Simulation summary

NaLi2AlF6 in R3 | DFT-r2SCAN | field gradient Vzz (Na): 0.29 ×10²¹ V/m² | field gradient's asymmetry (Na): 0.00 | quadrupole coupling size (Na): 0.727 MHz | highest NQR line (Na): 0.364 MHz | field gradient Vzz (Al): 0.009 ×10²¹ V/m² | field gradient's asymmetry (Al): 0.00
CaCoP<sub>2</sub>O<sub>7</sub> in P2<sub>1</sub>/c | r2SCAN+U | field gradient Vzz (Ca): 1.23 ×10²¹ V/m² | field gradient's asymmetry (Ca): 0.55 | quadrupole coupling size (Ca): 1.21 MHz | highest NQR line (Ca): 0.252 MHz | field gradient Vzz (Co): -7.88 ×10²¹ V/m² | field gradient's asymmetry (Co): 0.88